Simulation summary

crystal, space group, method, ρλ figure of merit along the worst transport axis [×10⁻¹⁶ Ω m²]
rhombohedral Sc₄NiPdCu₂, "R-3m, rhombohedral", r2SCAN, 9.35